a-SiO₂ surface at a coverage of 4.1 OH/nm², band of the bend of OH bonded to Si (mixed with the Si-O stretch of OH bonded to Si; motion of the slab's own bonds; the 3rd highest in wavenumber of 3 such; 3 modes per cell), lateral cell size 1.5 nm² / DFT-PBEsol (remark: such values missed their lab check in r2SCAN+rVV10; one small patch, and a learned potential made the glass; less sure, as it couples to atoms that were held) / intensity-weighted band center in the harmonic approximation 836 cm⁻¹